{"compound": "Ga3PAs2", "space_group": "P3m1", "system": "substitutional tellurium on the phosphorus site (Te_P) (site 2 of 2), 25% Te doping", "method": "r2SCAN", "remark": "doubtful", "total spin moment per cell [μ_B]": 0.222, "highest spin magnetic moment among all atomic sites [μ_B]": 0.042}
{"compound": "TiSn2Pt2Se10", "space_group": "P3m1", "system": "neutral tin vacancy (V_Sn) (site 1 of 2), calculated in a cell of 45 atoms", "method": "rVV10", "remark": "doubtful", "total spin moment per cell [μ_B]": 0.155, "highest spin magnetic moment among all atomic sites [μ_B]": 0.040}
{"compound": "Mg2C3", "space_group": "Pnnm", "system": "Zn substituting for C (2-fold site), 1 in 24", "method": "N12", "remark": "doubtful: the moment doesn't fit the electron count, so bands are partly filled on this k-mesh", "total spin moment per cell [μ_B]": 1.861, "highest spin magnetic moment among all atomic sites [μ_B]": 0.181}
{"compound": "stannite Cu2CdGeSe4", "space_group": "I-42m", "system": "substitutional molybdenum on the germanium site (Mo_Ge), 1 in every 5 substituted", "method": "AK13", "total spin moment per cell [μ_B]": 1.999, "highest spin magnetic moment among all atomic sites [μ_B]": 1.956}
{"compound": "shcherbinaite (V2O5)", "system": "substitutional rhodium on the vanadium site (Rh_V), 1 in every 8 substituted", "method": "PBEsol+U", "total spin moment per cell [μ_B]": 2, "highest spin magnetic moment among all atomic sites [μ_B]": 0.952}
{"compound": "YSc5InN7", "space_group": "R3m", "system": "neutral scandium vacancy (V_Sc) (site 4 of 5), calculated in a cell of 42 atoms", "method": "r2SCAN", "remark": "doubtful: the moment doesn't fit the electron count, so bands are partly filled on this k-mesh", "total spin moment per cell [μ_B]": 2.125, "highest spin magnetic moment among all atomic sites [μ_B]": 0.287}
{"compound": "TaCo2", "space_group": "Fd-3m", "system": "substitutional lithium on the tantalum site (Li_Ta), 1 in every 8 substituted", "method": "HSE06", "remark": "doubtful", "total spin moment per cell [μ_B]": 35.04}
{"compound": "Ga4Al2PAs5", "space_group": "Pm", "system": "neutral As vacancy (site 5 of 5), 24-atom cell", "method": "PBEsol", "remark": "doubtful: the moment doesn't fit the electron count, so bands are partly filled on this k-mesh", "total spin moment per cell [μ_B]": 0.817, "highest spin magnetic moment among all atomic sites [μ_B]": 0.063}
{"compound": "Sr2CoTaO6", "space_group": "Fm-3m", "system": "substitutional rubidium on the strontium site (Rb_Sr), 1 in every 8 substituted", "method": "AM05+U", "remark": "doubtful: the cells may be in different spin or electronic states, so their differences needn't come from the stated change", "total spin moment per cell [μ_B]": 17, "highest spin magnetic moment among all atomic sites [μ_B]": 3.146}
{"compound": "SrWO4", "space_group": "C2/c", "system": "substitutional cadmium on the tungsten site (Cd_W), 1 in every 4 substituted", "method": "r2SCAN", "total spin moment per cell [μ_B]": 4, "highest spin magnetic moment among all atomic sites [μ_B]": 0.847}
{"compound": "YLuGe2O7", "space_group": "C2", "system": "substitutional hydrogen on the oxygen site (H_O) (site 3 of 4), 1 in every 21 substituted", "method": "r2SCAN", "total spin moment per cell [μ_B]": 1, "highest spin magnetic moment among all atomic sites [μ_B]": 0.092}
{"compound": "CdI2-type HfS2", "system": "substitutional silicon on the sulfur site (Si_S), 1 in every 18 substituted", "method": "rVV10", "remark": "doubtful", "total spin moment per cell [μ_B]": 0.500, "highest spin magnetic moment among all atomic sites [μ_B]": 0.169}